Simulation summary

With r2SCAN+rVV10, we obtain for In36RuTe17Se18 [Cm] a volume of 31.8 Å³/atom.
Calculations on Pu6ZrO12 [R-3, rhombohedral] with r²SCAN yield a volume of 14.7 Å³/atom.
With PBEsol, we obtain for a neutral Ga-site vacancy in CuPt-ordered GaAlAs2 (Ga-rich growth conditions) a formation energy of 3.51 eV.
Calculations on HfTaTe [P4/nmm] with r²SCAN yield a density of 11.43 g/cm³, an energy above competing phases of 31 meV/atom, a cohesive energy of 6.04 eV/atom and a states at Fermi level of 0.56 per eV per atom.
With r²SCAN, we obtain for LaCuIn5 [P4/mmm, tetragonal] a shear modulus of 23 GPa and a Young's modulus of 62 GPa.
Calculations on GdHO (gadolinium oxyhydride) [Pnma, orthorhombic] with r²SCAN yield a volume of 13.2 Å³/atom.
Calculations on interstitial Cu in Cu2GaAlTe4 [I-4] with the study of a defect in HSE06 (with r2SCAN+rVV10's lattice and size correction) yield a defect's donor level by HSE06, below the conduction-band bottom of 0.72 eV, a defect's acceptor level by HSE06, above the valence-band top of 0.97 eV and a defect's deepest level by HSE06, from the nearer band edge of 0.72 eV.
Calculations on the CuHg2InS4 (101) surface [I-4, tetragonal] with r²SCAN yield a surface energy of 0.45 J/m2.
With r²SCAN, we obtain for the Mg3FeAl9Si5 (0001) surface [P-62m, hexagonal] (NSP calculation) a surface energy of 0.95 J/m2.
Calculations on Ca7TiSn4Se16 [C2/m, monoclinic] with r²SCAN yield a formation energy of -1.41 eV/atom.
Calculations on Sr8Y3Cu8GaNb4O32 [Imm2, orthorhombic] with r²SCAN yield a volume of 12.2 Å³/atom.
Calculations on TaRu2Pt [P4/mmm, tetragonal] with r²SCAN yield a shear modulus of 175 GPa and a Young's modulus of 440 GPa.
Calculations on SrAl2Se4 [Cccm, orthorhombic] with r²SCAN yield a bulk modulus of 34 GPa.
With r²SCAN, we obtain for Bi at infinite dilution in Hf3Co [Cmcm, orthorhombic] a heat of solution of Bi of 0.11 eV, a heat of solution of Bi at saturation of 0.92 eV and a change of volume by one atom of Bi of 2.7 Å³.
With r²SCAN, we obtain for Gd3Co4Ge4 [I-43m, cubic] a net magnetic moment of 0.00 μB/atom.
Calculations on Ba2GeAs2 [P21/c] with r²SCAN yield a density of 5.18 g/cm³, an energy above competing phases of -15 meV/atom and a cohesive energy of 3.83 eV/atom.
Calculations on Pt at infinite dilution in beta-tungsten monoboride with r²SCAN yield a heat of solution of Pt of 1.52 eV, a heat of solution of Pt at saturation of 1.87 eV and a change of volume by one atom of Pt of 1.2 Å³.
Calculations on the Gd2Al3 (0001) surface [R-3m, rhombohedral] with RPBE yield an adsorption energy of H by RPBE of -0.31 eV, an adsorption energy of OH by RPBE of -1.25 eV and an adsorption energy of H less that of OH by RPBE of 0.93 eV.
Calculations on W4B3 [C2/m] with r²SCAN yield a density of 15.84 g/cm³, an energy above competing phases of 106 meV/atom, a cohesive energy of 7.43 eV/atom and a states at Fermi level of 0.45 per eV per atom.
Calculations on Rh2MnAl [Fm-3m, cubic] with r²SCAN yield a formation energy of -0.85 eV/atom.
Calculations on LiBaP [P6_3/mmc, hexagonal] with HSE06 yield a net magnetic moment of 0.00 μB/atom.
Calculations on the Cu15Ga4Ge (115) surface [P4/mmm, tetragonal] with BEEF-vdW, on RPBE's structures (remark: relaxed again to a volume 8% larger than its try's) yield an adsorption energy of OH by BEEF-vdW of 0.10 eV, an adsorption energy of Cl by BEEF-vdW of -0.88 eV and an adsorption energy of Cl less that of OH by BEEF-vdW of -0.98 eV.
With r2SCANh, we obtain for Be2Ge2AsP3 [C2] a computed least direct gap of 1.90 eV, a computed band gap with spin-orbit coupling of 1.48 eV, a density of 3.83 g/cm³ and an energy above competing phases of 4 meV/atom.
With r²SCAN, we obtain for the Y4Ga2O (120) surface [P2_1/m, monoclinic] a surface energy of 1.05 J/m2.